With ωB97M-V//ωB97X-D3(BJ), we obtain for the electron-induced ion-pair dissociation of gaseous Mo(CO)(PH3) into PH3⁺ and Mo(CO)⁻ (remark: not checked against measurements; a ground state's spin is unsure; spin-contaminated; the neutral has a lower form) a thermochemical threshold at 0 K of 9.99 eV.

With B2GP-PLYP-D3(BJ)//ωB97X-D3(BJ), we obtain for the gas-phase ion-pair formation e⁻ + Ir(acac)(cod) → Ir(cod)⁺ + acac⁻ + e⁻ (acac: acetylacetonato, cod: 1,5-cyclooctadiene) (remark: not checked against measurements) a thermochemical threshold at 0 K of 8.31 eV.